With GGA-PBEsol, we obtain for Hf on W's site at the ⟨100⟩ edge dislocation in W (Im-3m) (Burgers vector ⟨100⟩, line along ⟨011⟩, glide plane (011), one defect per 8.9 Å of line) a distance from Hf to its nearest atom (at the core) of 2.60 Å, a Löwdin charge of Hf (at the core) of 0.06 e, a distance of its best site from the core's centre of 1.5 Å and an excess Voronoi volume of its best site in the clean core of 24.5 %.